Computed values

interstitial O in amorphous In-Ga-Zn-O with an In:Ga:Zn atomic ratio of 10:1:1 was studied in DD-PBE0 (remark: a learned potential made the glass; not checked against measurements; it may sooner change its charge at most sites; a lower hop is often missed), where its standard deviation over sites of the lowest single-hop barrier (charge -2, the spare oxide ion moves on) equals 0.32 eV and its standard deviation over sites of the lowest single-hop barrier (charge 0, the O-O bond passes to another pair of O) equals 0.34 eV.

interstitial H in amorphous In-Ga-Zn-O with an In:Ga:Zn atomic ratio of 2:3:1 was studied in HSE06 (relaxed in HSE06) (remark: a learned potential made the glass; not checked against measurements; in r2SCAN it would probably ionise first at some sites), where its std. dev. of the lowest single-hop energy barrier over sites, H migration among metal sites, charge state -1 equals 0.31 eV.

Within DD-PBE0, Cl_i in a-Ga-Zn-O (Ga:Zn = 2:1) (remark: a learned potential made the glass; not checked against measurements; a lower hop is often missed; one hop doesn't show how mobile it is) is found to have a site-to-site σ of the lowest single-hop barrier, Cl moving in charge state -1 of 0.28 eV.

Within DD-PBE0, the O-site Cl dopant in low-density a-InGaZnO₄ (5.24 g/cc) (remark: a learned potential made the glass; not checked against measurements; only 4 of 8 sites gave a value; a lower hop is often missed; one hop doesn't show how mobile it is; the sites that gave a value needn't be typical) is found to have a site-to-site σ of the lowest single-hop barrier, Cl moving in charge state +1 of 0.95 eV.

O-site F in amorphous Ga-Zn mixed oxide ([Ga]:[Zn] = 5:1) was studied in r2SCAN meta-GGA (remark: a learned potential made the glass; not checked against measurements; a lower hop is often missed; one hop doesn't show how mobile it is), where its site-to-site σ of the lowest single-hop barrier, F moving in charge state +1 equals 0.57 eV.

Within DD-PBE0, O-site Cl in amorphous In-Zn mixed oxide ([In]:[Zn] = 2:1) (remark: a learned potential made the glass; not checked against measurements; only 4 of 8 sites gave a value; a lower hop is often missed; one hop doesn't show how mobile it is; the sites that gave a value needn't be typical) is found to have a site-to-site σ of the lowest single-hop barrier, Cl moving in charge state +1 of 0.97 eV.

Within DD-PBE0, interstitial H in amorphous In-Si-Zn-O with an In:Si:Zn atomic ratio of 3:1:2 (remark: a learned potential made the glass; not checked against measurements) is found to have a σ over sites of the lowest single-hop barrier, proton hopping to another O, charge +1 of 0.24 eV.

O-site vacancy in 2:1 Sn:Zn amorphous oxide (cation atomic ratio) was studied in HISS (remark: a learned potential made the glass; not checked against measurements; only 4 of 12 sites gave a value; in r2SCAN it would probably ionise first at most sites; a larger cell would probably lower r2SCAN's barrier at most sites), where its site-to-site spread (SD) of the lowest single-jump vacancy barrier, q = 0 equals 0.61 eV.